DFT results

The (0 0 1) facet of LaRhIn2 (Cmcm, no. 63) (7.9 Å thick film) was studied in MACE-MPA-0 (machine-learned potential), where its surface energy equals 0.95 J/m2.
Within SG4, the (1 1 0) facet of Bi2Si2O7 (C2/m, no. 12) (16.7 Å thick film) (remark: doubtful: it includes the strain energy of another functional's geometry) is found to have a surface energy of 0.63 J/m2.
The (110) surface of Fr2NaInF6 (Fm-3m) (9.5 Å film) was studied in r²SCAN, where its surface energy equals 0.38 J/m2.
The (010) surface of Na2AuCoO4 (Amm2) (3.6 Å film) was studied in r²SCAN (remark: not the ground state), where its surface energy equals 0.25 J/m2.
The (1 1 0) facet of MoP (I41md, no. 109) (7.9 Å thick film) was studied in LDA (remark: doubtful: it includes the strain energy of another functional's geometry), where its surface energy equals 2.35 J/m2.
Within r²SCAN, the (1 0 0) facet of Au2GeSb (Pmmn, no. 59) (12.5 Å thick film) is found to have a surface energy of 0.61 J/m2.
The (0 0 1) facet of spinel MnO2 (8.0 Å thick film) was studied in r²SCAN (remark: not the ground state), where its surface energy equals 1.25 J/m2.
Within MACE-MPA-0 (machine-learned potential), the (1 0 0) facet of TiNbO4 (Pmma, no. 51) (5.8 Å thick film) is found to have a surface energy of 0.31 J/m2.
The (0 0 1) facet of CuZn2P2O8 (P-1, no. 2) (6.1 Å thick film) was studied in HSE06, where its surface energy equals 0.26 J/m2.
The (1 0 0) facet of Ru5Ir4 (I4/mmm, no. 139) (16.1 Å thick film) was studied in SG4 (remark: doubtful: it includes the strain energy of another functional's geometry), where its surface energy equals 3.57 J/m2.
Within r²SCAN, the (1 0 0) facet of In3Al2P5 (C2, no. 5) (4.5 Å thick film) is found to have a surface energy of 1.12 J/m2.
The (11-20) facet of V2Ru (P-3m1, no. 164) (8.4 Å thick film) was studied in GGA-PBEsol, where its surface energy equals 3.09 J/m2.
The (10-11) surface of PtAg (P-3m1) (9.3 Å film) was studied in r²SCAN, where its surface energy equals 1.53 J/m2.
The (0 1 0) facet of Pt3Pd2Ga (C2/m, no. 12) (12.5 Å thick film) was studied in r²SCAN, where its surface energy equals 1.79 J/m2.
The (11-20) facet of BaAuGe (P-6m2, no. 187) (11.1 Å thick film) was studied in BEEF-vdW (remark: doubtful: it includes the strain energy of another functional's geometry), where its surface energy equals 0.63 J/m2.
The (0 0 1) facet of BaAsF (Cmcm, no. 63) (6.5 Å thick film) was studied in optPBE-vdW (remark: doubtful: it includes the strain energy of another functional's geometry), where its surface energy equals 0.60 J/m2.